- ordered LiMg₀.₅Zn₀.₅H₃ (R3): vdW-DF2 E_form -0.27 eV per atom